Simulation summary

Q: What does r2SCAN+rVV10 give for an inhibitor layer of benzoic acid (bound by PhCOOH + OH* → C7H5O2* + H2O) on amorphous SiO2 with 4.1 OH per nm² (1.45 nm² cell, 0.7 molecules per nm²) (remark: one patch of a glass that a learned potential made; the slab has a lower form)?
A: The highest occupied level of the slab (relative to vacuum) is -7.24 eV and the lowest unoccupied level of the slab (relative to vacuum) is -3.14 eV.